First-principles data

orthorhombic GeSiO4 (space group No. 20), Ga_Ge, substitution level 1/4
functional: WC
total spin magnetic moment of the cell: 0.999 Bohr magnetons
max. atomic spin moment m_s: 0.102 Bohr magnetons